## am-Ga2O3, H atom (of a hydroxyl; nearest O at 0.978 and 1.67 Å; its O has Ga at 1.78 Å (which has 4 O)) at interstitial H (charge -1; as a hydroxyl; nearest metals Ga at 2.4 Å, Ga at 2.7 Å, Ga at 2.8 Å, Ga at 2.9 Å and Ga at 3.1 Å)
HSE06 on r²SCAN geometries results
remark: such values missed their lab check, which had only other elements; a learned potential made the glass; metals trap two of the electrons, and in HSE06 such forms are almost never as stable as charge +1
quadrupolar coupling C_Q(²H): 0.244 MHz
quadrupolar asymmetry: 0.06

## vacant O site in a metal–insulator–metal structure of orthorhombic Hf0.5Zr0.5O2 and (111)-oriented TiN electrodes with 5.6 extra O atoms per square nanometer, interface 2, 1.3 Å from the electrode's outermost plane, site bonded to 3 Ti and 1 Zr, 6.3×10¹³ /cm²
LAK results
remark: one site in one model; not checked against measurements
formation energy at the metal gate Fermi level, chemical potential from O2 molecules: 5.72 eV
O scavenging energy, site to electrode interstitial (negative if favorable): 7.19 eV
energy to transfer this site's O onto an already vacant N site of the electrode (negative if energetically favourable): 0.88 eV
ΔE(O: this site → nearer interface), negative if favorable: 1.99 eV